First-principles data

Ba2VH6 in Fm-3m by r²SCAN => avg. Bader vol. (Ba) 26.4 Å3, avg. Bader vol. (V) 11.7 Å3, avg. Bader vol. (H) 11.4 Å3
C<sub>8</sub>HN<sub>4</sub>O<sub>2</sub>Rb in No. 14 by r2SCAN+rVV10 shifted to the HSE06 gap => refractive index n at 34° from [100] (λ = 589 nm) 1.53, refractive index at 589 nm for light polarized along b 2.14, principal refractive index at 589 nm (axis inclined 28° to c) 2.80
AuScSi in No. 62 by r²SCAN => formation energy from the elements -0.8 eV per atom
Sc<sub>5</sub>Sn<sub>6</sub>Y<sub>5</sub> in No. 38 by r²SCAN => slope of ln(magnetic moment) vs. ln(volume) 4.25, bulk modulus B 70.4 GPa